Computed values

Within r2SCAN meta-GGA, MoTi5Si2 [P-4m2, No. 115] is found to have a density ρ of 5.348 g cm⁻³, an average nearest-neighbor distance ⟨dNN⟩ of 2.535 Å, a cell parameter a of 4.949 Å, a c lattice constant of 4.961 Å and an avg. NN distance at the Ti site (14 neighbors) of 2.880 Å.
Ru2MoMn3 [P4/mmm, No. 123] was studied in r2SCAN meta-GGA (remark: doubtful), where its density ρ equals 9.312 g cm⁻³, its average nearest-neighbor distance ⟨dNN⟩ equals 2.608 Å, its cell parameter a equals 3.052 Å, its c lattice constant equals 8.859 Å and its avg. NN distance at the Mn site (8 neighbors) equals 2.615 Å.
Within r2SCAN meta-GGA, ZrTa2C3 [Immm, No. 71] is found to have a density ρ of 11.60 g cm⁻³, an average nearest-neighbor distance ⟨dNN⟩ of 2.245 Å, a cell parameter a of 3.206 Å, a length of lattice vector b of 4.535 Å, a c lattice constant of 9.628 Å and an avg. NN distance at the Zr site (6 neighbors) of 2.296 Å.
Bi2BaO4 [Cmcm, No. 63] was studied in HSE06 hybrid DFT, where its density ρ equals 8.509 g cm⁻³, its average nearest-neighbor distance ⟨dNN⟩ equals 2.373 Å, its cell parameter a equals 3.531 Å, its length of lattice vector b equals 11.77 Å, its c lattice constant equals 11.63 Å and its avg. NN distance at the Bi site (6 neighbors) equals 2.414 Å.
Cs2Pb2I2Cl3Br [Amm2] was studied in r2SCAN meta-GGA, where its density ρ equals 4.620 g cm⁻³, its average nearest-neighbor distance ⟨dNN⟩ equals 3.129 Å, its cell parameter a equals 6.383 Å, its length of lattice vector b equals 11.39 Å, its c lattice constant equals 11.08 Å and its mean bond length at the Cl site for 2-fold coordination equals 2.879 Å.
Cu3Au-type SnNi3 ((001) biaxial strain, ε = +3%) was studied in r2SCAN meta-GGA, where its density ρ equals 9.504 g cm⁻³, its average nearest-neighbor distance ⟨dNN⟩ equals 2.606 Å, its minimum first-shell coordination distance d_min of Ni equals 2.606 Å, its d_max from Ni to its first coordination shell equals 2.686 Å and its strain perpendicular to the (001) plane equals -3.233 %.
Ga2ZnSc [R-3m, No. 166] was studied in r2SCAN meta-GGA, where its density ρ equals 5.870 g cm⁻³, its average nearest-neighbor distance ⟨dNN⟩ equals 2.600 Å, its cell parameter a equals 4.107 Å, its c lattice constant equals 14.52 Å and its avg. NN distance at the Zn site (6 neighbors) equals 2.520 Å.
ScBi3Se4Cl4 [Cm] was studied in r²SCAN+D3(BJ), where its density ρ equals 5.420 g cm⁻³, its average nearest-neighbor distance ⟨dNN⟩ equals 2.736 Å, its cell parameter a equals 25.39 Å, its length of lattice vector b equals 3.988 Å, its c lattice constant equals 7.086 Å and its β (conventional cell) equals 105.3 degrees.
Al3CuIrAg [P2/m, No. 10] was studied in DFT (PBEsol), where its density ρ equals 7.340 g cm⁻³, its average nearest-neighbor distance ⟨dNN⟩ equals 2.525 Å, its cell parameter a equals 5.065 Å, its length of lattice vector b equals 4.203 Å, its c lattice constant equals 5.317 Å and its β (conventional cell) equals 117.3 degrees.
RbLiI2O6 [Pm] was studied in HSE06 hybrid DFT, where its density ρ equals 3.556 g cm⁻³, its average nearest-neighbor distance ⟨dNN⟩ equals 1.912 Å, its cell parameter a equals 4.874 Å, its length of lattice vector b equals 6.077 Å, its c lattice constant equals 7.075 Å and its β (conventional cell) equals 99.85 degrees.
Within r2SCAN meta-GGA, ScAcSO6 [P312, No. 149] is found to have a density ρ of 5.697 g cm⁻³, an average nearest-neighbor distance ⟨dNN⟩ of 1.820 Å, a cell parameter a of 5.105 Å, a c lattice constant of 5.166 Å and an avg. NN distance at the S site (6 neighbors) of 1.682 Å.
Al3Ga4P7 [R3m, No. 160] was studied in r2SCAN meta-GGA, where its density ρ equals 3.355 g cm⁻³, its average nearest-neighbor distance ⟨dNN⟩ equals 2.364 Å, its cell parameter a equals 3.864 Å, its c lattice constant equals 66.23 Å and its avg. NN distance at the P site (4 neighbors) equals 2.366 Å.
Experiment gives Nb2GaC (P63/mmc) a density of 7.73 g/cm³ (theoretical density from lattice parameters). Within r2SCAN meta-GGA, niobium gallium carbide [R3m, No. 160] is found to have a density ρ of 7.706 g cm⁻³, an average nearest-neighbor distance ⟨dNN⟩ of 2.343 Å, a cell parameter a of 3.115 Å, a c lattice constant of 20.58 Å and an avg. NN distance at the Nb site (3 neighbors) of 2.184 Å.
ZnRh2Nb [I4/mmm, No. 139] was studied in r2SCAN meta-GGA, where its density ρ equals 10.38 g cm⁻³, its average nearest-neighbor distance ⟨dNN⟩ equals 2.687 Å, its cell parameter a equals 4.080 Å, its c lattice constant equals 6.997 Å and its avg. NN distance at the Nb site (12 neighbors) equals 2.753 Å.
Within r²SCAN+D3(BJ), LuH2I [R-3m, No. 166] is found to have a density ρ of 7.606 g cm⁻³, an average nearest-neighbor distance ⟨dNN⟩ of 2.362 Å, a cell parameter a of 3.751 Å, a c lattice constant of 32.67 Å and an avg. NN distance at the I site (7 neighbors) of 3.079 Å.
LiAgO [Cmmm] was studied in r2SCAN meta-GGA, where its density ρ equals 5.987 g cm⁻³, its average nearest-neighbor distance ⟨dNN⟩ equals 1.980 Å, its cell parameter a equals 6.075 Å, its length of lattice vector b equals 7.918 Å, its c lattice constant equals 3.017 Å and its mean bond length at the Li site for 3-fold coordination equals 1.896 Å.
Co3Ru3MoTi [P4mm, No. 99] was studied in r2SCAN meta-GGA, where its density ρ equals 10.23 g cm⁻³, its average nearest-neighbor distance ⟨dNN⟩ equals 2.553 Å, its cell parameter a equals 3.696 Å, its c lattice constant equals 7.410 Å and its avg. NN distance at the Co site (12 neighbors) equals 2.573 Å.
Mo5Nb [Cmmm, No. 65] was studied in r2SCAN meta-GGA, where its density ρ equals 9.915 g cm⁻³, its average nearest-neighbor distance ⟨dNN⟩ equals 2.724 Å, its cell parameter a equals 3.174 Å, its length of lattice vector b equals 13.47 Å, its c lattice constant equals 4.487 Å and its avg. NN distance at the Nb site (8 neighbors) equals 2.765 Å.
Within r2SCAN meta-GGA, PtZn3Ti8 [C2/m, No. 12] is found to have a density ρ of 6.686 g cm⁻³, an average nearest-neighbor distance ⟨dNN⟩ of 2.738 Å, a cell parameter a of 8.567 Å, a length of lattice vector b of 8.567 Å, a c lattice constant of 5.658 Å and a β (conventional cell) of 112.2 degrees.
Experiment gives Pd (fcc, Fm-3m) a density of 12.03 g/cm³ (298 K). dhcp Pd [P63/mmc] was studied in r2SCAN meta-GGA, where its density ρ equals 11.82 g cm⁻³, its average nearest-neighbor distance ⟨dNN⟩ equals 2.754 Å, its cell parameter a equals 2.754 Å, its c lattice constant equals 9.101 Å and its closest interatomic contact involving palladium equals 2.754 Å.
Within r2SCAN meta-GGA, Ag4Mg2Ba [I4/mmm, No. 139] is found to have a density ρ of 6.540 g cm⁻³, an average nearest-neighbor distance ⟨dNN⟩ of 2.897 Å, a cell parameter a of 7.347 Å, a c lattice constant of 5.809 Å and an avg. NN distance at the Ba site (20 neighbors) of 3.629 Å.
Within r2SCAN meta-GGA, vacancy-ordered double perovskite Rb2SnCl6 [Fm-3m] (-1% uniaxial strain along [001]) is found to have a density ρ of 3.175 g cm⁻³, an average nearest-neighbor distance ⟨dNN⟩ of 2.701 Å, a minimum first-shell coordination distance d_min of Sn of 2.444 Å, a d_max from Sn to its first coordination shell of 2.450 Å and a mean strain normal to the load axis of 0.328 %.
Within r2SCAN meta-GGA, PbSn5Se6 [C2/m] is found to have a density ρ of 6.397 g cm⁻³, an average nearest-neighbor distance ⟨dNN⟩ of 2.990 Å, a cell parameter a of 7.403 Å, a length of lattice vector b of 12.81 Å, a c lattice constant of 7.399 Å and a β (conventional cell) of 109.5 degrees.
Bi3SbSe6 [Pm, No. 6] was studied in r²SCAN+D3(BJ), where its density ρ equals 7.096 g cm⁻³, its average nearest-neighbor distance ⟨dNN⟩ equals 2.839 Å, its cell parameter a equals 7.136 Å, its length of lattice vector b equals 4.111 Å, its c lattice constant equals 10.04 Å and its β (conventional cell) equals 103.7 degrees.
As measured, Mn3Si (high temperature form) has a density of 6.6 g/cm³ (pycnometry). trimanganese silicide [Pm-3n, No. 223] was studied in DFT (PBEsol), where its density ρ equals 7.548 g cm⁻³, its average nearest-neighbor distance ⟨dNN⟩ equals 2.262 Å, its cell parameter a equals 4.395 Å and its avg. NN distance at the Mn site (14 neighbors) equals 2.554 Å.
Within r2SCAN meta-GGA, CuPb2As3 [Cc] is found to have a density ρ of 7.082 g cm⁻³, an average nearest-neighbor distance ⟨dNN⟩ of 2.496 Å, a cell parameter a of 7.418 Å, a length of lattice vector b of 12.78 Å, a c lattice constant of 7.402 Å and a β (conventional cell) of 110.0 degrees.
Hf3ZnAl2 [P4/mmm] was studied in r2SCAN meta-GGA, where its density ρ equals 9.913 g cm⁻³, its average nearest-neighbor distance ⟨dNN⟩ equals 2.927 Å, its cell parameter a equals 2.999 Å, its c lattice constant equals 12.20 Å and its avg. NN distance at the Hf site (14 neighbors) equals 3.116 Å.
Within r2SCAN meta-GGA, CdZn3Mg2O6 [P1, No. 1] is found to have a density ρ of 5.035 g cm⁻³, an average nearest-neighbor distance ⟨dNN⟩ of 1.981 Å, a cell parameter a of 5.673 Å, a length of lattice vector b of 5.679 Å, a c lattice constant of 5.682 Å and a mean bond length at the Zn site for 4-fold coordination of 1.984 Å.
Within r2SCAN meta-GGA, ZrSn3O8 [Pmmm] is found to have a density ρ of 6.468 g cm⁻³, an average nearest-neighbor distance ⟨dNN⟩ of 2.068 Å, a cell parameter a of 3.209 Å, a length of lattice vector b of 6.767 Å, a c lattice constant of 6.802 Å and an avg. NN distance at the Zr site (6 neighbors) of 2.089 Å.
Within r²SCAN+rVV10, SnZrS2Se2 [P-3m1, No. 164] is found to have a density ρ of 4.940 g cm⁻³, an average nearest-neighbor distance ⟨dNN⟩ of 2.634 Å, a cell parameter a of 3.726 Å, a c lattice constant of 12.08 Å and an avg. NN distance at the Zr site (6 neighbors) of 2.679 Å.
Within r2SCAN meta-GGA, TaNi2Si2 [I4/mmm] is found to have a density ρ of 9.308 g cm⁻³, an average nearest-neighbor distance ⟨dNN⟩ of 2.338 Å, a cell parameter a of 3.574 Å, a c lattice constant of 9.905 Å and an avg. NN distance at the Ta site (16 neighbors) of 2.914 Å.
Experimentally, unstrained AlSb (sphalerite, F-43m) has a density of 4.218 g/cm³. AlSb [F-43m] (-1% uniaxial strain along [110]) was studied in r2SCAN meta-GGA, where its density ρ equals 4.200 g cm⁻³, its average nearest-neighbor distance ⟨dNN⟩ equals 2.669 Å, its minimum first-shell coordination distance d_min of Al equals 2.669 Å, its d_max from Al to its first coordination shell equals 2.677 Å and its mean strain normal to the load axis equals 0.244 %.